DFT results

crystal, symmetry, case, theory, remark, result
KMg4Bi3 intermetallic, R-3m, -, r²SCAN, -, m_e* 0.08 m_e
HfGeSi2O8, P3, -, optB88-vdW, -, m_e* 0.92 m_e
filled skutterudite LaOs4As12, -, uniaxial strain ∥ [111]: -0.8%, PET-OMat-S (machine-learned potential), -, energy difference ΔE with respect to the unstrained lattice 0.710 meV atom⁻¹; uniaxial tensile stress (negative in compression) -1.525 GPa
SrN6, P21/m, "+1.5% uniaxial strain along [100], other dimensions held", GGA-PBEsol, -, optical absorption threshold at 10 per micron 4.276 eV; optical reflectivity at a wavelength of 589 nm 13.44 %; index of refraction at 589 nm 2.158; imaginary part of the refractive index at 589 nm 0.000; index of refraction at 193 nm 0.539; imaginary part of the refractive index at 193 nm 1.724
Sn2PtSe6, P-3m1, -, BEEF-vdW, without LO-TO splitting, maximum zone-center phonon frequency (no LO-TO splitting) 247 cm^-1
La3Pd4Ga4 intermetallic, Immm, constrained to the La3Pd4Si4 lattice, r²SCAN, -, average nearest-neighbor distance 2.658 angstrom; mean first-shell distance ⟨R⟩ for the Ga site 2.468 angstrom
cesium thallium selenide (CsTlSe), P4/nmm, -, LDA, -, optical absorption threshold at 10 per micron 2.208 eV; optical reflectivity at a wavelength of 589 nm 30.32 %; index of refraction at 589 nm 3.399; imaginary part of the refractive index at 589 nm 0.399; index of refraction at 193 nm 1.253; imaginary part of the refractive index at 193 nm 1.056
Mo3Fe intermetallic, Pm-3n, -, r2SCAN+rVV10, -, magnetic moment per atom 0.63 μ_B/atom
yttrium scandium antimonide (YSc2Sb3), I4/mmm, -, vdW-DF-cx, -, mean density of states in a window of roughly ±0.2 eV centred on E_F 0.166 states/eV per atom
Mn7Pd9 intermetallic, I4/mmm, -, r²SCAN, not the ground state, cell parameter a 8.364 angstrom; unit-cell edge length c 6.880 angstrom; density ρ 9.261 g cm⁻³; average nearest-neighbor distance 2.655 angstrom; d_min(Pd–first shell) 2.627 angstrom; maximum distance from Pd to its first-shell neighbors 3.214 angstrom
CoNi3Cu2 intermetallic, P3m1, uniaxial strain ∥ [11-20]: +1.2%, r²SCAN, -, magnetic moment per atom 0.61 μ_B/atom
calcium silver tin sulfide (CaAg2SnS4), I-42m, -, evGW0@r2SCAN, -, computed lowest direct bandgap 2.265 eV
tin scandium telluride (SnSc2Te4), R-3m, -, vdW-DF-cx, -, atomic volume 31.8 Å^3/atom
lead bismuth oxide (Pb3BiO6), R-3, -, HSEsol, -, computed VBM–CBM gap 0.00 eV
CsLaSi2O6, P4/mmm, -, r²SCAN, -, atomic volume 10.8 Å^3/atom
ZnCdH4F8, F222, -, HSE, doubtful: two programs disagree under PBEsol, hole effective mass (harmonic mean over directions) 2.169 m_e
PtIn2 intermetallic, I4/mcm, -, GGA-PBEsol, -, computed VBM–CBM gap 0.00 eV
CrMnAl2 intermetallic, P4/mmm, -, LDA, -, atomic volume 12.5 Å^3/atom
nickel selenite (NiSeO3), Pnma, ε_biax = -3% in the (001) plane, r2SCAN+rVV10, not the ground state, magnetic moment per atom 0.40 μ_B/atom
MnOs6Ga6 intermetallic, Immm, -, TM, -, mean density of states in a window of roughly ±0.4 eV centred on E_F 0.922 states/eV per atom; electron spin polarization in an energy window around E_F 4.46 %; largest atomic spin magnetic moment 4.125 μB
tantalum tungsten nitride (TaWN2), P-6m2, ε_biax = -1.2% in the (0001) plane, GGA-PBEsol, without LO-TO splitting, maximum zone-center phonon frequency (no LO-TO splitting) 562 cm^-1
VCd3, Pm-3m, "-1.5% uniaxial strain along [110], other dimensions held", PBEsol+SOC, "not the ground state; doubtful: the run may have ended in a false, metastable or unconverged electronic or spin state", mean density of states in a window of roughly ±0.2 eV centred on E_F 1.026 states/eV per atom; largest atomic spin magnetic moment 1.338 μB; maximum magnitude of the site-projected orbital moment 0.059 μB
ordered Pb2CdTe0.5S0.5Se2, C2, ε_biax = +0.8% in the (100) plane, M06-SX, -, computed VBM–CBM gap 0.99 eV
C3H5NS2, P-1, -, DD-RSH-CAM, -, computed lowest direct bandgap 5.381 eV